[optB88-vdW//rev-vdW-DF2] Al(C2H5)3 adsorbed on the (100) facet of NiAl with Al as the terminating layer (remark: the same calculation in rev-vdW-DF2 missed its lab check on binding energies; some starts fell apart, so it may be short-lived): free energy of adsorption with harmonic vibrational contributions at 200 °C and 10 Pa = -0.11 eV, free energy of adsorption with harmonic vibrational contributions at 300 °C and 10 Pa = 0.18 eV, free energy of adsorption with harmonic vibrational contributions at 400 °C and 10 Pa = 0.46 eV